Simulation summary

Y2LuSc3Pd6 (space group #71) by DFT-HSE06 -> atomic volume 19.6 Å^3/atom
Pd2SiGeSe6 (space group #8) by rev-vdW-DF2 -> ΔE_f -0.31 eV per atom
IrPd2Sn4(11-20) slab (space group #166), d_slab = 10.5 Å by r2SCAN+SOC -> work function 4.62 eV
La2RuN3 (space group #71), Va_{N} (q = 0) center (next to 2 Ru), 30-atom supercell, referenced to the pure elements by DFT-r2SCAN -> ΔE_f 1.43 eV
NbW2Ge2Si4 (space group I4mm) by BLYP (remark: doubtful: it includes the strain energy of another functional's geometry) -> ΔE_f 0.13 eV per atom
FeCo6Pd (space group P3m1) by DFT-r2SCAN -> magnetization M 1.75 Bohr magnetons per atom
LaSc2Ga2 (space group Fmmm) by DFT-r2SCAN -> atomic volume 24.2 Å^3/atom
RuCu8Al3 (space group #156), Au_{Cu} center (site 1 of 8), doped with 3.12% gold by DFT-PBEsol -> average DOS within approximately ±0.4 eV of the Fermi level 0.383 states/eV per atom
LiFeO3 (space group #148), Li_{Fe} (q = 0) center, 40-atom supercell by TASK -> net spin magnetisation per cell 3 μ_B, maximum local spin moment 2.719 μ_B
KCaClBr2 (space group #63), Sr_{K} center, substituted fraction x = 1/6 by DFT-HSE06 -> computed largest energy gap near the Fermi level 5.645 eV, computed HOMO-LUMO gap 0.000 eV
Ca6GaAl(100) slab (space group #139), d_slab = 7.9 Å by vdW-DF3-opt1 -> computed band gap E_g 0.00 eV
Ti2TaMoS8 (space group #44) by rev-vdW-DF2 (remark: doubtful: the average over energy may be far from the value at the Fermi level itself, and can even change the other way) -> average DOS within approximately ±0.4 eV of the Fermi level 0.457 states/eV per atom
YPt6Ga (space group #123), Pd_{Pt} center (next to 2 Ga, 8 Pt and 2 Y), substituted fraction x = 1/24 by DFT-PBEsol -> substitutional energy 0.03 eV
Li2SnF6 (lithium hexafluorostannate) (space group #136), Va_{F} (q = 0) center (site 1 of 2), 36-atom supercell by BLYP -> net spin magnetisation per cell 1 μ_B, maximum local spin moment 0.479 μ_B
Mn4Co3Ni (space group #139) by DFT-PBEsol -> ΔE_f 0.04 eV per atom
HfZrSn2S8 (space group I-4m2) by DFT (LDA) (remark: doubtful) -> average electron effective mass 0.16 m_e